Q: What does DFT (r2SCAN) give for tetragonal Ag4Te [I4/m]?
A: The interband part of Im ε(ω) at a photon energy of 0.5 eV is 27, the interband part of Im ε(ω) at a photon energy of 0.75 eV is 36, the interband part of Im ε(ω) at a photon energy of 1 eV is 36, the interband part of Im ε(ω) at a photon energy of 1.25 eV is 29, the interband part of Im ε(ω) at a photon energy of 1.5 eV is 21 and the interband part of Im ε(ω) at a photon energy of 2 eV is 20.

Q: What does DFT (r2SCAN) give for La5Ga2P [Pnma]?
A: The Fermi-level density of states is 0.73 per eV per atom.

Q: What does DFT (r2SCAN) give for orthorhombic ZrPt2Ge [Cmcm]?
A: The mean interband ε″ (800–2500 nm) is 17.

Task: estimate the r2SCAN+rVV10 result for C7H16AgB11N4 [P-1].
Answer: minimum carbon–hydrogen bond distance d_min 1.08 angstrom, minimum carbon–nitrogen bond distance d_min 1.15 angstrom, minimum boron–hydrogen bond distance d_min 1.19 angstrom and minimum silver–hydrogen bond distance d_min 2.10 angstrom

Task: estimate the DFT (r2SCAN) result for monoclinic WTaCe2N6 [P2_1/c].
Answer: Fermi-level density of states 0.37 per eV per atom

Q: What does r2SCAN+U give for tetragonal U2CaCs2O7 [I4/mmm]?
A: The O 2p orbital occupancy per atom is 4.8 and the VBM-referenced center of mass of the occupied O 2p partial DOS is -2.95 eV.

Q: What does DFT (r2SCAN) give for trigonal SnTi2O6 [P-31m]?
A: The principal component of the electric field gradient at the oxygen site is 6.87 ×10²¹ V/m², the (Vxx − Vyy)/Vzz at the O site is 0.44, the magnitude of CQ(O) is 4.25 MHz and the highest pure quadrupole resonance frequency of oxygen is 1.23 MHz.

Task: estimate the DFT (r2SCAN) result for monoclinic V2TiAg2S6 [C2/m].
Answer: average QTAIM atomic volume of Ag 26.9 Å^3, average QTAIM atomic volume of Ti 8.9 Å^3, average QTAIM atomic volume of V 9.4 Å^3 and average QTAIM atomic volume of S 24.3 Å^3